| Crystal | Space group | Method | Color coordinate L* | a* | b* | CIELAB chroma C* |
|---|---|---|---|---|---|---|
| PdAu2Zn2 | R-3m, no. 166 | DFT-r2SCAN | 87 | -3 | 21 | 21 |
| ZrPd5 | Cmmm, no. 65 | DFT-r2SCAN | 81 | -3 | -1 | 3 |
| BiPtInO6 | P42nm | DFT-r2SCAN | 59 | 2 | -2 | 3 |
| YInGe | Cmcm, no. 63 | DFT-r2SCAN | 81 | 1 | 0.00 | 1 |
| Li2TiV3O8 | R-3m, no. 166 | r2SCAN+U | 41 | -5 | -2 | 6 |
| AuAlSn | P4/nmm | DFT-r2SCAN | 85 | -1 | -3 | 3 |
| CuZnS2 | P-4m2, no. 115 | DFT-r2SCAN | 37 | 9 | 13 | 16 |
| LaYRu | P21/c, no. 14 | DFT-r2SCAN | 76 | 0.00 | -1 | 1 |
| SrAgZn3 | Cmcm, no. 63 | DFT-r2SCAN | 89 | 0.00 | 2 | 2 |
| ScPt2Cu | P4/mmm, no. 123 | DFT-r2SCAN | 82 | 2 | 0.00 | 2 |
| NbMoCo | Fddd, no. 70 | DFT-r2SCAN | 83 | -1 | 2 | 2 |
| HfNb3V8 | P3m1, no. 156 | DFT-r2SCAN | 84 | -2 | 2 | 3 |
| Ti5TaCo4 | P4/mmm, no. 123 | DFT-r2SCAN | 76 | 1 | -4 | 4 |
| Ag4Au | C2/m, no. 12 | DFT-r2SCAN | 97 | -5 | 13 | 14 |
| La2Pt2Sn | P4/mbm, no. 127 | DFT-r2SCAN | 72 | 0.00 | -3 | 3 |
| Zr6Rh5Au | Immm, no. 71 | DFT-r2SCAN | 71 | 13 | 10 | 16 |